First-principles data

Q: What does r²SCAN give for CuNSr (P4_2/mmc) (temperature: 300, doping: 20)?
A: The complexity factor with 10²⁰ electrons per cm³ at 300 K is 0.7, the complexity factor with 10²⁰ holes per cm³ at 300 K is 2.4, the ratio of the best axis's peak power factor with holes at 300 K to the worst axis's at that doping is 7.3 and the two-signed Seebeck coefficient at 300 K is 0 μV/K.